Calculated properties

In2ScLuN4 [Cm]
functional: DFT (PBE)
mean electron mass: 0.14 electron masses

rock-salt tin monophosphide [Fm-3m], +4.5% [001] uniaxial strain
functional: PET-MAD-S 1.6 (machine-learned potential)
lowest optical phonon at the zone centre (negative if imaginary): -161.1 cm⁻¹